According to PBEsol + Boltzmann transport with a constant mean free path, Au2HfAl (space group Fm-3m) (r2SCAN structure) (remark: the same calculation in r2SCAN missed its lab check; the lattice has imaginary phonons at 295 K in one or more functionals) has a normal Hall coefficient at 295 K (low field, negative for n-type conduction) of -3.52 ×10⁻¹⁰ m³/C. According to LAK on r2SCAN geometries, SnO2:Mo (P42/mnm, 3.12% of Sn sites, [Mo] = 8.6×10²⁰ cm⁻³) (without spin-orbit coupling, periodic arrangement of neutral dopant atoms, undoped bulk r2SCAN cell dimensions) (remark: not checked against measurements) has a valence-band shift ΔE_v relative to the undoped crystal, aligned at the host cores of 0.003 eV, a valence-band-edge spectral weight after doping of 100 %, a Mo share of the VB edge of 0.0 %, a minority-spin VBM minus majority-spin VBM of 0.005 eV, a dopant-induced CB edge shift (host-core reference) of 0.106 eV and a fraction of spectral weight preserved at the conduction band edge of 97 %. According to harmonic transition-state theory on r2SCAN+rVV10//rev-vdW-DF2, the conversion of adsorbed RhCl(PF3)2 and adsorbed hydrogen into adsorbed Rh(PF3)2 and adsorbed HCl on Al/Rh-terminated RhAl(110) (remark: the same calculation in rev-vdW-DF2 missed its lab check on barriers; only an estimate, as no saddle converged) has a log10 of the forward rate constant in s⁻¹ at 200 °C, per site at unit coverages of 5.2, a log10 of the forward rate constant in s⁻¹ at 300 °C, per site at unit coverages of 6.9, a log10 of the forward rate constant in s⁻¹ at 400 °C, per site at unit coverages of 8.2 and a lg(k_rev/s⁻¹) at 300 °C, site-normalised, unit coverages of 13.1. According to HSE06 (relaxed in HSE06), one extra H2O molecule (intact or dissociated into two OH groups) in amorphous In-Ga-Zn-O (In:Ga:Zn = 1:2:1) (at a site beside a void where it rests at charge 0 as two hydroxyls, with O bonded to In at 2.12 Å, In at 2.13 Å, and O bonded to Ga at 1.92 Å, Ga at 1.99 Å) (remark: a learned potential made the glass; not checked against measurements, and a related check on crystals missed; one site in one model; includes a lasting rearrangement of the glass) has a reaction energy for dissociation of the molecule into two hydroxyls of -0.57 eV. According to HSE06 on r2SCAN+rVV10 geometries, aluminum-doped HfO2, antipolar orthorhombic phase (Pbca), 18.8% of cation sites doped, 4.69% of oxygen sites vacant as compensation (unstressed, disorder represented by a single Hf26Al6O61 quasirandom cell) (remark: not checked against measurements) has a calculated bandgap (counting any defect levels) of 5.7 eV. At the LDA level, AlN (wurtzite), In content 8.33% of cation sites (zero stress, single Al44In4N48 SQS, homogeneous polarization switching via the nonpolar h-BN-like phase) (remark: not checked against measurements) shows a ferroelectric switching barrier of 235.8 meV per formula unit, an E_reversed − E_initial (dopants fixed in place) of 0.0 meV per formula unit and a half of the polarisation reversal 2P_s along the c-axis of 133.9 μC/cm². According to HSE06 ΔSCF on r2SCAN+rVV10 geometries, a C atom (in C2H5O; bonded to 2 H, O and C) of reacted Si(OEt)4 (split into C6H15O3Si (on Si) and C2H5O (on Si)) on bare Si(100), with buckled dimers (p(2×2)) (coverage 0.85 per nm²) (remark: not checked against measurements; other products may be lower) has a core-level C 1s binding-energy shift (relative to C bonded to 2 H, O and C in gaseous Si(OEt)4) of -0.43 eV. At the r2SCAN level, MnP-type NiSi with As substituted on Si sites at the (011) twin boundary (areal solute density 1/0.66 nm⁻²) (remark: not checked against measurements) shows a free-surface minus interface segregation energy per solute atom (Rice-Wang, negative = embrittling), with the most stable site on either fracture surface of -1.32 eV, a change in ideal work of separation per area, solute in its most stable free-surface site on either side of -0.32 J m-2 and a surface binding energy of the solute with respect to a substitutional site in bulk NiSi, most stable site on either fracture surface, negative for binding of -1.41 eV.